Computed values

Crystal & Symmetry & Theory & Remark & ΔE vs. fluorite phase [meV/atom] \\
\hline
rutile-type ZrO$_{2}$ & - & TPSS & doubtful: it includes the strain energy of another functional's geometry & 20.83 \\
anatase HfO2 & I41/amd & LDA & - & 37.48 \\